DFT results

Task: estimate the DFT (r2SCAN) result for intermetallic Nb2RhCo2 (P4/mbm).
Answer: unit-cell parameter a 6.825 Å and unit cell dimension c 2.975 Å

Task: estimate the hybrid DFT (HSE06) result for the point defect S_{O} (site 4 of 6) in ordered Al2Ge0.5Si0.5O5 (Amm2) (1/30 substitution).
Answer: unit-cell parameter a 9.839 Å, cell length b 3.388 Å, unit cell dimension c 9.663 Å, mean dopant–neighbour distance over the 3 closest atoms 2.264 Å and relative change in volume per atom 5.461 %